| crystal | symmetry | system | method | result |
|---|---|---|---|---|
| AgCuNbW | Pmm2, #25 | - | WC | D(E) averaged from about 0.2 eV below to about 0.2 eV above EF 0.711 states/eV per atom; mean Fermi speed 4.168 10⁵ m/s |
| CmCl₃ | P6₃/m, #176 | +3.6% shear deformation between [112̄0] and [11̄00] | mTASK | largest single-site spin moment (m_max) 7.506 Bohr magnetons |
| HfNb₄Ta₃ | I4₁/amd, #141 | - | PET-OMat-S (machine-learned potential) | atomic volume 18.7 Å^3/atom |
| C₇H₈O | P2₁, #4 | - | SCC-DFTB+LJ (tight binding) | computed VBM–CBM gap 4.68 eV |